DFT results

Within HSE06, a (001) slab of cubic CuV<sub>4</sub>Te<sub>8</sub> (F-43m, cubic) (16.1 Å slab) is found to have a calculated band gap of 0.00 eV. Within PET-OMat-S (machine-learned potential), Sc substituting for Hf in CaY2HfAs4 (P2/m) (1 in 4) is found to have a substitution energy of -0.32 eV. A V<sub>Ga</sub><sup>×</sup> center in tetragonal AlGa<sub>2</sub>LaMg (I-4m2, tetragonal) (calculated in a cell of 25 atoms) was studied in PBEsol, where its density of states within about 0.4 eV of the Fermi level equals 0.391 states/eV per atom. Within HSE06, Pt3S2Se2Te2 (Cm) (remark: doubtful: it includes the strain energy of another functional's geometry) is found to have a formation energy of -0.42 eV per atom. A (101) slab of tetragonal GaZnHf<sub>4</sub> (P4/mcc, tetragonal) (4.0 Å slab) was studied in HSE03, where its density of states within about 0.2 eV of the Fermi level equals 0.889 states/eV per atom. Within r²SCAN+SOC, a (100) slab of tetragonal RhSrGe<sub>3</sub> (I4mm, tetragonal) (8.8 Å slab) (remark: doubtful: it includes the strain energy of another functional's geometry) is found to have a surface energy of 0.92 J/m². Within mBEEF, famatinite Cu<sub>3</sub>SbS<sub>4</sub> (I-42m, tetragonal) is found to have a density of states within about 0.4 eV of the Fermi level of 0.230 states/eV per atom. A sheet of In2TeS (R3m) (1 layer) was studied in r²SCAN+SOC (remark: doubtful: it includes the strain energy of another functional's geometry), where its formation energy equals -0.53 eV per atom.